Calculated properties

ScSr2NbO6 (scandium strontium niobium oxide) [P4/mmm] was studied in MACE-MPA-0 (machine-learned potential), where its E_form equals -3.2 eV/atom.